Calculated properties

DFT (PBEsol) predicts that BaCd5 [P6/mmm] (wavelength: 250, thickness: 10) has a b* color value (+ yellow, − blue) of 1, a CIELAB chroma C*ab of 2, a solar absorptance of a flat surface of 31 %, a visible light transmission (VLT) at 10 nm film thickness of 19 %, a width of the photon-energy interval showing hyperbolic behaviour of 0.00 eV and a reflectance contrast between polarisations at 250 nm of 3 points. DFT (PBEsol) predicts that YNiSi [P-6m2] (wavelength: 633, thickness: 10) has a b* color value (+ yellow, − blue) of 20, a CIELAB chroma C*ab of 21, a solar absorptance of a flat surface of 40 %, a visible light transmission (VLT) at 10 nm film thickness of 41 %, a width of the photon-energy interval showing hyperbolic behaviour of 0.00 eV and a reflectance contrast between polarisations at 633 nm of 3 points.